{"compound": "cotunnite-type MnF2(001)", "space_group": "Pnma", "system": "d_slab = 10.3 Å", "method": "LDA", "remark": "not the ground state; doubtful: it includes the strain energy of another functional's geometry", "surface energy per unit area [J/m²]": 0.90}
{"compound": "ZnV2O4", "space_group": "I41/amd", "system": "Ta substituting for V, 1 in 8", "method": "r2SCAN", "remark": "not the ground state", "density of states N(E) averaged over approximately EF ± 0.4 eV [states/eV per atom]": 0.300, "spin polarization near the Fermi level [%]": 96.87, "total spin moment per cell [Bohr magnetons]": 16, "largest local magnetic moment (spin contribution) [Bohr magnetons]": 2.000}
{"compound": "TaLa2KO6", "space_group": "R3", "system": "Sr atom occupying a K lattice site, 1 of 4 replaced", "method": "r2SCAN", "total spin moment per cell [Bohr magnetons]": 1, "largest local magnetic moment (spin contribution) [Bohr magnetons]": 0.267}
{"compound": "CuNi3", "space_group": "I4/mmm", "system": "neutral Ni vacancy (site 3 of 3), 32-atom simulation cell", "method": "r2SCAN+rVV10", "density of states N(E) averaged over approximately EF ± 0.4 eV [states/eV per atom]": 1.082, "spin polarization near the Fermi level [%]": -68.14, "total spin moment per cell [Bohr magnetons]": 14.07, "largest local magnetic moment (spin contribution) [Bohr magnetons]": 0.716}